DyCo5Ni4Ge4 in I4/mcm by GGA-PBE → volume 13.0 Å³/atom
ZnInAlO4 in Imma by MS2 → computed band gap 2.14 eV
K3Ta2NbS9 in P4/mmm by GGA-PBEsol → lowest optical phonon at the zone centre (negative if imaginary) 14.66 cm⁻¹
WMoN2 in P-3m1, at 16 GPa by GGA-PBE → volume 9.7 Å³/atom
ordered Ga0.5Al0.5P0.75As0.25 in Amm2, -2.4% uniaxial strain parallel to [010] by GGA-PBE → lattice constant a 3.939 Å, lattice constant b 7.682 Å, lattice constant c 11.23 Å, density 3.530 g/cm³, mean distance to the nearest neighbour 2.378 Å, shortest distance from Al to its first shell of neighbours 2.357 Å
WSn2 in P6222 by r²SCAN → lattice constant a 5.199 Å, lattice constant c 7.483 Å, density 11.98 g/cm³, mean distance to the nearest neighbour 2.906 Å
MoSi3C4 in P3m1 by r²SCAN → density of states within about 0.2 eV of the Fermi level 0.213 states/eV per atom
TiTa2Nb2N5 in C2/m, +3% biaxial strain in the (010) plane by GGA-PBEsol → computed band gap 0.00 eV